First-principles data

Q: What does r2SCAN give for Ir2P2Sm in P4/nmm, #129?
A: The modulus of elasticity in shear is 85.3 GPa, the Young's modulus (Y) is 224 GPa, the Poisson's ratio ν is 0.31, the ρ is 12.1 g/cm^3, the inverse volume compressibility is 199 GPa and the universal elastic anisotropy (A_U) is 0.21.